DFT results

According to r2SCAN+rVV10, the (010) surface of LiFeAl2O6 (C2/m) (12.6 Å film) (remark: not the ground state) has an ionization energy of 6.59 eV.
According to HSE06, the point defect S(Se) in a sheet of HgTeSe2 (substitution level 1/24) has an ionization energy of 5.89 eV.